With DFT (r2SCAN), we obtain for Np₃(SH)S₅ [No. 36] a H–S nearest-neighbor distance of 1.35 angstrom and a Np–S nearest-neighbor distance of 2.66 angstrom. Calculations on W₃MoTe₂Se₆ [No. 156] with r2SCAN+rVV10 yield a bulk modulus K of 49 GPa. With r2SCAN+U, we obtain for BaSrCuO₃ [No. 12] a Cu–O nearest-neighbor distance of 1.95 angstrom, a Sr–O nearest-neighbor distance of 2.53 angstrom and a Ba–O nearest-neighbor distance of 2.63 angstrom. With DFT (r2SCAN), we obtain for Pd₂PtAg₆ [No. 12] a computed electronic band gap Eg with SOC included of 0.00 eV.